{"compound": "Mo3Si", "space_group": "Pm-3n", "system": "interstitial N (N_i) diffusion", "method": "r2SCAN+rVV10 + harmonic transition-state theory on rescaled r2SCAN geometries and vibrations", "remark": "not checked against measurements", "log₁₀ D (D in m²/s) at 100 °C": -16.9, "log₁₀ D (D in m²/s) at 400 °C": -12.4, "log₁₀ D (D in m²/s) at 800 °C": -10.3, "activation energy for diffusion from the Arrhenius slope at 400 °C [eV]": 0.75, "log10 of the diffusion pre-exponential factor D0 (m²/s) at 400 °C": -6.8}
{"compound": "Ta", "space_group": "P42/mnm", "system": "interstitial H (H_i) diffusion, over-barrier hopping only, along the fastest axis, only slightly anisotropic", "method": "r2SCAN+rVV10 + harmonic transition-state theory on rescaled r2SCAN geometries and vibrations", "remark": "the same calculation in r2SCAN missed its lab check on activation energies", "log₁₀ D (D in m²/s) at 100 °C": -12.8, "log₁₀ D (D in m²/s) at 400 °C": -9.8, "log₁₀ D (D in m²/s) at 800 °C": -8.5, "activation energy for diffusion from the Arrhenius slope at 400 °C [eV]": 0.48, "log10 of the diffusion pre-exponential factor D0 (m²/s) at 400 °C": -6.1}
{"compound": "MoP", "space_group": "P-6m2", "system": "N migration by the interstitial mechanism, in the slowest direction, along [001]", "method": "r2SCAN+rVV10 + harmonic transition-state theory on rescaled r2SCAN geometries and vibrations", "remark": "not checked against measurements; most of the impurity would be trapped at vacancies, so a measured diffusivity would be lower", "log₁₀ D (D in m²/s) at 100 °C": -38.6, "log₁₀ D (D in m²/s) at 400 °C": -23.9, "log₁₀ D (D in m²/s) at 800 °C": -17.2, "activation energy for diffusion from the Arrhenius slope at 400 °C [eV]": 2.43, "log10 of the diffusion pre-exponential factor D0 (m²/s) at 400 °C": -5.7}
{"compound": "Si2Ti", "space_group": "Cmcm", "system": "interstitial Br (Br_i) diffusion, parallel to [001], the direction of highest diffusivity, at equilibrium Br replaces one Si and pushes it off its site", "method": "r2SCAN + harmonic transition-state theory", "remark": "not checked against measurements; the lowest interstitial has a host atom off its site, which may take a high barrier to reach; the small cell strains the saddle, raising its energy; the barrier for three-dimensional diffusion is at rougher settings; one hop wasn't confirmed by a DFT saddle, so a barrier may be higher; a lower path may have been missed; most of the impurity would be trapped at vacancies, so a measured diffusivity would be lower; reaching this path from the most stable site may cost more", "log₁₀ D (D in m²/s) at 100 °C": -28.0, "log₁₀ D (D in m²/s) at 400 °C": -18.6, "log₁₀ D (D in m²/s) at 800 °C": -14.1, "activation energy for diffusion from the Arrhenius slope at 400 °C [eV]": 1.59, "log10 of the diffusion pre-exponential factor D0 (m²/s) at 400 °C": -6.7}
{"compound": "one fluorine atom introduced into the amorphous Ta50N32O18 structure", "system": "average over simulation cells, without tunneling correction", "method": "PBEsol + harmonic transition-state theory on rescaled r2SCAN geometries and vibrations", "remark": "not checked against measurements; a site's energy may be too low, if the glass itself settled; a cell of the glass isn't fully settled; the settled glass's own saddles weren't calculated, which makes the barrier unsure; a most stable site has a host atom moved to another place, and a lower one may have been missed; for H in metallic glasses such barriers are mostly above the measured ones; a learned potential made the glass; may be off by several orders of magnitude", "log10 diffusivity (m²/s, 25 °C)": -59.2, "log10 diffusivity (m²/s, 100 °C)": -48.7, "log10 diffusivity (m²/s, 400 °C)": -30.0}
{"compound": "IrO2", "space_group": "P42/mnm", "system": "interstitial C (C_i) diffusion, parallel to [001], the direction of highest diffusivity, at equilibrium C replaces one O and pushes it off its site", "method": "RPBE + harmonic transition-state theory on rescaled r2SCAN geometries and vibrations", "remark": "not checked against measurements; most of the impurity would be trapped at vacancies, so a measured diffusivity would be lower", "log₁₀ D (D in m²/s) at 100 °C": -31.5, "log₁₀ D (D in m²/s) at 400 °C": -20.3, "log₁₀ D (D in m²/s) at 800 °C": -15.3, "activation energy for diffusion from the Arrhenius slope at 400 °C [eV]": 1.84, "log10 of the diffusion pre-exponential factor D0 (m²/s) at 400 °C": -6.5}
{"compound": "AlN2Ti", "space_group": "I41/amd", "system": "interstitial C (C_i) diffusion, C on the N site with that N atom displaced, slowest direction, along [001]", "method": "r2SCAN + harmonic transition-state theory", "remark": "not checked against measurements; most of the impurity would be trapped at vacancies, so a measured diffusivity would be lower", "log₁₀ D (D in m²/s) at 100 °C": -39.7, "log₁₀ D (D in m²/s) at 400 °C": -24.6, "log₁₀ D (D in m²/s) at 800 °C": -17.7, "activation energy for diffusion from the Arrhenius slope at 400 °C [eV]": 2.50, "log10 of the diffusion pre-exponential factor D0 (m²/s) at 400 °C": -5.9}
{"compound": "Ta2N", "space_group": "P-31m", "system": "He migration by the interstitial mechanism, in the slowest direction, along [001]", "method": "PBEsol + harmonic transition-state theory on rescaled r2SCAN geometries and vibrations", "remark": "not checked against measurements; most of the impurity would be trapped at vacancies, so a measured diffusivity would be lower; reaching this path from the most stable site may cost more", "log₁₀ D (D in m²/s) at 100 °C": -15.5, "log₁₀ D (D in m²/s) at 400 °C": -11.5, "log₁₀ D (D in m²/s) at 800 °C": -9.7, "activation energy for diffusion from the Arrhenius slope at 400 °C [eV]": 0.66, "log10 of the diffusion pre-exponential factor D0 (m²/s) at 400 °C": -6.6}
{"compound": "MoN", "space_group": "Pnma", "system": "interstitial O (O_i) diffusion, O on the N site with that N atom displaced, slowest direction, along [100]", "method": "RPBE + harmonic transition-state theory on rescaled r2SCAN geometries and vibrations", "remark": "not checked against measurements; the lowest interstitial has a host atom off its site, which may take a high barrier to reach; in the undisturbed crystal it would dissolve less, bind to vacancies much more strongly and perhaps move faster; the small cell strains the saddle, raising its energy; one saddle of the network is mostly a move of host atoms, with an assumed prefactor; one hop wasn't confirmed by a DFT saddle, so a barrier may be higher; a lower path may have been missed; most of the impurity would be trapped at vacancies, so a measured diffusivity would be lower; reaching this path from the most stable site may cost more", "log₁₀ D (D in m²/s) at 100 °C": -49.9, "log₁₀ D (D in m²/s) at 400 °C": -30.8, "log₁₀ D (D in m²/s) at 800 °C": -21.9, "activation energy for diffusion from the Arrhenius slope at 400 °C [eV]": 3.18, "log10 of the diffusion pre-exponential factor D0 (m²/s) at 400 °C": -7.0}
{"compound": "ZrB2", "space_group": "P6/mmm", "system": "O migration by the interstitial mechanism, in the fastest direction, within the (001) plane", "method": "r2SCAN + harmonic transition-state theory", "remark": "not checked against measurements", "log₁₀ D (D in m²/s) at 100 °C": -21.3, "log₁₀ D (D in m²/s) at 400 °C": -14.9, "log₁₀ D (D in m²/s) at 800 °C": -11.9, "activation energy for diffusion from the Arrhenius slope at 400 °C [eV]": 1.06, "log10 of the diffusion pre-exponential factor D0 (m²/s) at 400 °C": -7.0}
{"compound": "Si2V", "space_group": "P6222", "system": "interstitial Br (Br_i) diffusion, Br on the Si site with that Si atom displaced, slowest direction, along [001]", "method": "PBEsol + harmonic transition-state theory on rescaled r2SCAN geometries and vibrations", "remark": "not checked against measurements; the lowest interstitial has a host atom off its site, which may take a high barrier to reach; in the undisturbed crystal it would dissolve less, bind to vacancies much more strongly and perhaps move faster; the small cell strains the saddle, raising its energy; most of the impurity would be trapped at vacancies, so a measured diffusivity would be lower", "log₁₀ D (D in m²/s) at 100 °C": -29.2, "log₁₀ D (D in m²/s) at 400 °C": -19.5, "log₁₀ D (D in m²/s) at 800 °C": -15.0, "activation energy for diffusion from the Arrhenius slope at 400 °C [eV]": 1.60, "log10 of the diffusion pre-exponential factor D0 (m²/s) at 400 °C": -7.5}
{"compound": "Al3Ru2", "space_group": "I4/mmm", "system": "interstitial S (S_i) diffusion, [001] direction, where diffusivity is lowest", "method": "r2SCAN + harmonic transition-state theory", "remark": "not checked against measurements; most of the impurity would be trapped at vacancies, so a measured diffusivity would be lower", "log₁₀ D (D in m²/s) at 100 °C": -47.2, "log₁₀ D (D in m²/s) at 400 °C": -28.6, "log₁₀ D (D in m²/s) at 800 °C": -20.0, "activation energy for diffusion from the Arrhenius slope at 400 °C [eV]": 3.08, "log10 of the diffusion pre-exponential factor D0 (m²/s) at 400 °C": -5.5}
{"compound": "NNb2", "space_group": "P-31m", "system": "interstitial C (C_i) diffusion, C on the N site with that N atom displaced, slowest direction, along [001]", "method": "r2SCAN + harmonic transition-state theory", "remark": "not checked against measurements; the lowest interstitial has a host atom off its site, which may take a high barrier to reach; in the undisturbed crystal it would dissolve less, bind to vacancies more strongly and perhaps move faster; reaching this path from the most stable site may cost more", "log₁₀ D (D in m²/s) at 100 °C": -52.3, "log₁₀ D (D in m²/s) at 400 °C": -31.6, "log₁₀ D (D in m²/s) at 800 °C": -22.1, "activation energy for diffusion from the Arrhenius slope at 400 °C [eV]": 3.43, "log10 of the diffusion pre-exponential factor D0 (m²/s) at 400 °C": -5.9}
{"compound": "one chlorine atom introduced into the amorphous Ru72B28 structure", "system": "average over simulation cells, without tunneling correction", "method": "RPBE + harmonic transition-state theory on rescaled r2SCAN geometries and vibrations", "remark": "not checked against measurements; a most stable site has a host atom moved to another place, and a lower one may have been missed; one hop may have a higher saddle; mostly host atoms move at a saddle, so the prefactor is poor; leaves out a cell with no converged saddle; for H in metallic glasses such barriers are mostly above the measured ones; a learned potential made the glass; may be off by several orders of magnitude", "log10 diffusivity (m²/s, 25 °C)": -47.9, "log10 diffusivity (m²/s, 100 °C)": -39.7, "log10 diffusivity (m²/s, 400 °C)": -25.1}